Simulation summary

hydroxylated monoclinic HfO₂(1̄11) surface with terminal and bridging OH densities of 2.3 and 2.3 nm⁻², respectively, reaction O-H* + Si2Cl6 → O-Si(SiCl3)Cl2* + HCl (first ligand exchange; SiCl3 = trichlorosilyl), 1.31 nm² cell by ωB97M-V//r2SCAN+rVV10 (remark: not checked against measurements) -> adsorption energy prior to reaction, negative for binding -1.72 eV, energy change on going from the separated reactants to the separated products -1.63 eV, reaction energy ΔE, separated reactants → adsorbed products (before desorption) -2.25 eV, energy required to desorb the gaseous product 0.62 eV
B4 ZnO, diffusion of the In_Zn-V_Zn complex, path: the lowest for long-range travel within one plane, charge -1 by DFT (PBEsol) (remark: a rival form or path lies close; not checked against measurements) -> activation volume for migration (positive when the barrier increases with pressure) 1.6 Å3, dE_m/dε for in-plane biaxial strain, (001) plane (ε > 0 in tension) 34 meV/%, lowest (signed) strain coefficient of the migration energy among orientations, under uniaxial tension along [100] 5 meV/%, upper limit over orientations of the slope of hopping barrier versus tensile strain, uniaxial loading along [100] 12 meV/%
Al₃Cu₂ (P3̄m1, trigonal), interstitial copper (Cuᵢ) by RPBE (remark: the same calculation in r2SCAN missed its lab check on diffusion in compounds; a lower path may exist) -> Em along c 1.42 eV, Q∥c (formation plus migration), stoichiometric crystal at 300 °C 1.76 eV
gaseous HfCl(OH)3, name: chlorotrihydroxohafnium by ωB97M-V//ωB97X-D3(BJ) -> cation relaxation energy (E_relaxed − E_neutral geometry) -0.62 eV
In₂O₃ with an amorphous structure, In atom (bonded to 6 O at 2.08 to 2.33 Å), defect-free, quenched sample 3 by HSE06 on r2SCAN geometries (remark: such values missed their lab check, which had only other elements; a learned potential made the glass; the sign means little, as η is near 1) -> nuclear quadrupole interaction constant C_Q(¹¹⁵In) -257 MHz
Mo(110) (clean surface), reaction Mo(cht)(CO)3 → Mo(cht)(CO)2* + CO* (Mo(cht)(CO)3 = tricarbonyl(cycloheptatriene)molybdenum) at a full inhibitor layer of bis(dimethylamino)dimethylsilane (bound by SiMe2(NMe2)2 → SiC6H17N2* + ½ H2; 2.0 per nm²), 1.54 nm² cell, gas at 10 Pa by transition-state theory on optB88-vdW//r2SCAN+rVV10 (remark: not checked against measurements; from a constrained structure, not a true saddle; the inhibitors move aside, over an unknown barrier; the rate leaves out the wait in a deeper state, so may be far too fast; the top may be a constrained point on the way into the layer; with estimated vibrations) -> log10 of the net rate per site in s⁻¹ at 150 °C, for this reaction in the absence of competing ones -5.7, log10 of the net rate per site in s⁻¹ at 250 °C, for this reaction in the absence of competing ones -5.3, log10 of the net rate per site in s⁻¹ at 350 °C, for this reaction in the absence of competing ones -5.0
Si(100)-(2×1), with one H on each dimer atom, C atom (in C13H17HfO; bonded to 3 C and Hf; one of 2 alike) of the adsorbed product of the step Si-H* + Hf(MeCp)2Me(OMe) → Si-Hf(MeCp)2(OMe)* + CH4, coverage 0.85 per nm² by r2SCAN+rVV10 (remark: the product may have lower forms) -> minimum C–C bond length 1.40 Å, C-C bond length (max) 1.49 Å, bonded C–Hf distance 2.54 Å, height relative to the topmost heavy atom of the surface before adsorption 3.3 Å
GaN (P6₃mc, hexagonal), Se_N at the (101̄0) IDB* inversion domain boundary, charge +1 by PBEsol on r2SCAN geometries (remark: not checked against measurements) -> segregation energy at the site closest to the fault plane (negative = bound) 0.049 eV, segregation energy at the lowest-energy site near the fault (negative = bound) -0.075 eV